At the r2SCANh level, Ag18 Al8 B1 In9 O36 in P-3m1 shows a formation energy of -1.52 eV per atom.

At the DFT (r2SCAN) level, Au4 Cd2 Na1 in I4/mmm shows a formation energy of -0.28 eV per atom.

According to r2SCAN+rVV10, F14 Nb2 Se1 in P21/c has a formation energy of -2.92 eV per atom.

According to HSEsol, Bi11 In20 Se48 Tl1 in F222 has a formation energy of -0.45 eV per atom.